Computed values

We ran ωB97M-V/SMD//B3LYP-D4 on the aqueous etch step in which HF plus H3O⁺ breaks the Si-O bond of SiH3-OH (associative reaction path, 1 M etchant as a preformed complex, 3 added explicit waters) (remark: this method missed its lab check) and found that its electronic energy of the entrance-channel complex relative to the separated-reactant asymptote is -32.5 kJ/mol, its TS1 electronic energy relative to infinitely separated reactants (Si-F bond forming, 3 H transfers) is -5.3 kJ/mol, its electronic energy of the adduct intermediate relative to the separated reactants is -56.1 kJ/mol, its E_elec(TS2, Si–O breaking and H transfer) − E_elec(separated reactants) is -42.1 kJ/mol and its electronic energy of the exit-channel complex relative to the separated-reactant asymptote is -55.0 kJ/mol. We ran ωB97M-V/SMD//B3LYP-D4 on the aqueous cleavage of the Ga-O bond of Ga(OH)2(H2O)-OZn(OH)(H2O)2 (a cluster model of an oxide of In, Ga, Zn or Sn, such as IGZO or ITO) by OH⁻ (hydrolysis in 1 M etchant with 3 extra explicit solvent waters) (remark: this method missed its lab check; includes the metal's uptake of water; the metal may hold too few waters; forms with a further bridge, which can be much lower, were left out) and found that its electronic energy of the entrance-channel complex relative to the separated-reactant asymptote is -111.3 kJ/mol, its relative electronic energy of the Ga–O cleavage transition state (separated reactants as zero) is -74.2 kJ/mol and its electronic energy of the exit-channel complex relative to the separated-reactant asymptote is -104.5 kJ/mol. We ran ωB97M-V/SMD//B3LYP-D4 on the rupture of the Si–Cl bond on acid (H3O⁺) hydrolysis of Si(OH)3-Cl in water (associative attack at 1 molar etchant, with 3 more water molecules included explicitly) (remark: this method missed its lab check; probably too high, as the hydronium must stay beside the bond) and found that its electronic energy of the entrance-channel complex relative to the separated-reactant asymptote is -37.2 kJ/mol, its electronic energy of transition state 1 (silicon–oxygen bond formation) referenced to the infinitely separated reactants is -11.4 kJ/mol, its electronic energy of the adduct intermediate relative to the separated reactants is -27.1 kJ/mol, its E_elec(TS2, Si–Cl breaking and H transfer) − E_elec(separated reactants) is -10.2 kJ/mol and its electronic energy of the exit-channel complex relative to the separated-reactant asymptote is -50.0 kJ/mol. When the aqueous oxidation of the Ge-H bond of Ge(SiH3)2(OH)-H (a cluster model of SiGe) by HO2⁻ (3 further explicit waters, etchant at 1 mol/L, multistep oxidation) is calculated with ωB97M-V/SMD//B3LYP-D4 (remark: this method missed its lab check), the electronic energy of the entrance-channel complex relative to the separated-reactant asymptote is -30.1 kJ/mol, the electronic energy of the adduct intermediate relative to the separated reactants is -41.8 kJ/mol and the electronic energy of the exit-channel complex relative to the separated-reactant asymptote is -420.1 kJ/mol. We ran ωB97M-V/SMD//B3LYP-D4 on the cleavage of the Ge–Si bond by H3PO4 in water for the Ge(SiH3)(OH)2-SiH3 cluster model of SiGe (reactants plus 3 explicit H2O, etchant conc. 1 M, direct non-adduct route) (remark: this method missed its lab check) and found that its electronic energy of the entrance-channel complex relative to the separated-reactant asymptote is -56.3 kJ/mol, its electronic energy change from the separated reactants to the intermediate in which the bond is broken and the central atom bears a new group is 84.9 kJ/mol, its ΔE(TS2, 2 H transfers) relative to separated reactants is 105.0 kJ/mol and its electronic energy of the exit-channel complex relative to the separated-reactant asymptote is -77.4 kJ/mol. We ran ωB97M-V/SMD//B3LYP-D4 on aqueous Ge–Ge hydrolysis of the germanium model cluster GeH(GeH3)(OH)–GeH3 (microsolvated by 3 additional waters, in pure water, direct adduct-free channel) (remark: this method missed its lab check) and found that its electronic energy of the entrance-channel complex relative to the separated-reactant asymptote is -37.3 kJ/mol, its electronic energy of the first transition state relative to the separated reactants (Ge-O forms and Ge-Ge breaks) is 105.7 kJ/mol, its electronic energy change from the separated reactants to the intermediate in which the bond is broken and the central atom bears a new group is 89.4 kJ/mol, its electronic energy of the second saddle point (H transfer) relative to the separated-reactant asymptote is 91.7 kJ/mol and its electronic energy of the exit-channel complex relative to the separated-reactant asymptote is -26.0 kJ/mol. When Si-Si scission by F⁻(aq) (Si model cluster: Si(SiH3)2(OH)-SiH3) (associative attack at 1 molar etchant, with 2 more water molecules included explicitly) is calculated with ωB97M-V/SMD//B3LYP-D4 (remark: this method missed its lab check), the electronic energy of the entrance-channel complex relative to the separated-reactant asymptote is -50.3 kJ/mol, the electronic energy of transition state 1 (silicon–fluorine bond formation) referenced to the infinitely separated reactants is -32.6 kJ/mol, the electronic energy of the first intermediate (adduct) relative to the separated reactants is -38.7 kJ/mol, the E_el(TS2, Si–Si breaking) − E_el(separated reactants) is -11.2 kJ/mol, the electronic energy of IM2 (bond cleaved, new group attached to the centre) with respect to the isolated reactants is -10.6 kJ/mol and the electronic energy of TS3 (H transfer) relative to the separated reactants is -2.6 kJ/mol. When the aqueous-phase hydrolysis of the Si-O linkage by water in the Si(OH)3-OSiH3 cluster representing SiO2 (1 further explicit water, in pure water, associative path) is calculated with ωB97M-V/SMD//B3LYP-D4 (remark: this method missed its lab check), the electronic energy of the entrance-channel complex relative to the separated-reactant asymptote is -36.8 kJ/mol, the electronic energy of transition state 1 (silicon–oxygen bond formation) referenced to the infinitely separated reactants is 42.7 kJ/mol, the electronic energy of the adduct intermediate relative to the separated reactants is 34.3 kJ/mol, the electronic energy of TS2 (Si–O bond cleavage and 2 H transfers) relative to separated reactants is 54.6 kJ/mol and the electronic energy of the exit-channel complex relative to the separated-reactant asymptote is -18.8 kJ/mol. When the aqueous cleavage of the Zr-N bond of Zr(OH)3-NHZr(OH)3 (a cluster model of the oxidised surface of a nitride of Zr) by acid hydrolysis with H3O⁺ (3 further explicit waters, etchant at 1 mol/L, hydrolysis) is calculated with ωB97M-V/SMD//B3LYP-D4 (remark: this method missed its lab check; includes the metal's uptake of water; the metal may hold too few waters; forms with a further bridge, which can be much lower, were left out), the electronic energy of the entrance-channel complex relative to the separated-reactant asymptote is -241.5 kJ/mol and the electronic energy of the exit-channel complex relative to the separated-reactant asymptote is -259.3 kJ/mol. We ran ωB97M-V/SMD//B3LYP-D4 on the aqueous B(OH)2-OB(OH)2 + HF + H3O⁺ reaction (B–O cleavage, B2O3 cluster model) (associative reaction path, 1 M etchant as a preformed complex, 3 added explicit waters) (remark: this method missed its lab check) and found that its electronic energy of the entrance-channel complex relative to the separated-reactant asymptote is -35.3 kJ/mol, its TS1 electronic energy relative to infinitely separated reactants (B-F bond forming, 3 H transfers) is -9.2 kJ/mol, its electronic energy of the first intermediate (adduct) relative to the separated reactants is -63.7 kJ/mol, its ΔE(TS2, 2 H transfers) relative to separated reactants is -37.3 kJ/mol, its E_el(INT2, adduct) − E_el(separated reactants) is -49.3 kJ/mol and its electronic energy of TS3 (B-O bond cleavage) relative to the separated reactants is -42.8 kJ/mol. We ran ωB97M-V/SMD//B3LYP-D4 on the aqueous cleavage of the Si-O bond of SiF3-OB(OH)2 (a cluster model of borosilicate glass) by HF (3 further explicit waters, etchant at 1 mol/L, associative path) (remark: this method missed its lab check) and found that its electronic energy of the entrance-channel complex relative to the separated-reactant asymptote is -26.9 kJ/mol, its ΔE_el(separated reactants → TS1, Si–F formation + H transfer) is -25.8 kJ/mol, its electronic energy of the first intermediate (adduct) relative to the separated reactants is -72.4 kJ/mol, its electronic energy of the second transition state relative to the separated reactants (Si-O forms and H transfer) is -52.5 kJ/mol, its E_el(INT2, adduct) − E_el(separated reactants) is -65.6 kJ/mol and its electronic energy of TS3 (H transfer) relative to the separated reactants is -64.6 kJ/mol. When Ge-H cleavage by HF2⁻(aq) in Ge(OH)3-H (associative attack at 1 molar etchant, with 3 more water molecules included explicitly) is calculated with ωB97M-V/SMD//B3LYP-D4 (remark: this method missed its lab check), the electronic energy of the entrance-channel complex relative to the separated-reactant asymptote is -53.5 kJ/mol, the electronic energy of transition state 1 (germanium–fluorine bond formation) referenced to the infinitely separated reactants is -24.7 kJ/mol, the electronic energy of the adduct intermediate relative to the separated reactants is -37.5 kJ/mol, the TS2 electronic energy referenced to the free reactants (Ge-H bond-breaking and H-transfer step) is 51.9 kJ/mol and the electronic energy of the exit-channel complex relative to the separated-reactant asymptote is -76.8 kJ/mol. We ran ωB97M-V/SMD//B3LYP-D4 on the wet-etch step in which aqueous HF2⁻ and NH4⁺ together break the Si-Ge bond of the SiGe model SiH2(GeH3)-GeH3 (associative reaction path, 1 M etchant as a preformed complex, 3 added explicit waters) (remark: this method missed its lab check) and found that its electronic energy of the entrance-channel complex relative to the separated-reactant asymptote is -24.0 kJ/mol, its TS1 electronic energy relative to infinitely separated reactants (Si-F bond forming, 2 H transfers) is 18.7 kJ/mol, its electronic energy of the first intermediate (adduct) relative to the separated reactants is 6.1 kJ/mol, its electronic energy of IM2 (bond cleaved, new group attached to the centre) with respect to the isolated reactants is 35.3 kJ/mol, its electronic energy of the third intermediate relative to the separated reactants (with the bond broken and a new group on the center) is 21.7 kJ/mol and its ΔE_elec of hydrogen-transfer TS4 relative to infinitely separated reactants is 23.3 kJ/mol. We ran ωB97M-V/SMD//B3LYP-D4 on the aqueous oxidation of the Si-H bond of Si(GeH3)3-H (a cluster model of SiGe) by peracetic acid (3 further explicit waters, etchant at 1 mol/L, one-step oxidation) (remark: this method missed its lab check) and found that its electronic energy of the entrance-channel complex relative to the separated-reactant asymptote is -33.4 kJ/mol and its electronic energy of the exit-channel complex relative to the separated-reactant asymptote is -450.4 kJ/mol. When the aqueous cleavage of the Hf-O bond of Hf(OH)3-OZr(OH)3 (a cluster model of doped or mixed HfO2) by H3PO4 (3 extra explicit H2O, [etchant] = 1 M, incoming ligand coordinates to the metal first) is calculated with ωB97M-V/SMD//B3LYP-D4 (remark: this method missed its lab check; includes the metal's uptake of water; the metal may hold too few waters; forms with a further bridge, which can be much lower, were left out), the electronic energy of the entrance-channel complex relative to the separated-reactant asymptote is -147.7 kJ/mol, the electronic energy of transition state 1 (hafnium–oxygen bond formation) referenced to the infinitely separated reactants is -154.4 kJ/mol, the electronic energy of the 1st intermediate (target bond intact, non-water ligand added to the metal) minus the sum of the electronic energies of the isolated reactants is -216.1 kJ/mol, the electronic energy of the second saddle point (H transfer) relative to the separated-reactant asymptote is -181.8 kJ/mol, the electronic energy of the second reaction intermediate referenced to the free reactants (before bond cleavage, metal bearing a new non-water ligand) is -213.4 kJ/mol and the electronic energy of TS3 (Hf–O bond formation) relative to separated reactants is -197.2 kJ/mol. When water-induced Ge–H bond scission in the Ge(GeH3)2F–H cluster model of Ge in aqueous media (microsolvated by 3 additional waters, in pure water, associative channel) is calculated with ωB97M-V/SMD//B3LYP-D4 (remark: this method missed its lab check), the electronic energy of the entrance-channel complex relative to the separated-reactant asymptote is -29.9 kJ/mol, the electronic energy of the adduct intermediate relative to the separated reactants is -29.4 kJ/mol, the electronic energy of the second transition state relative to the separated reactants (Ge-H breaks and 4 H transfers) is 100.6 kJ/mol and the electronic energy of the exit-channel complex relative to the separated-reactant asymptote is -26.6 kJ/mol.